{"compound": "HfZrO4", "space_group": "Pc, no. 7", "system": "defect pair of La replacing Hf and Ti replacing Hf, an ordered alloy", "method": "r2SCAN", "remark": "the host may rearrange around La_Hf–Ti_Hf(+1)", "(+1/0) level relative to the valence band maximum [eV]": 0.01}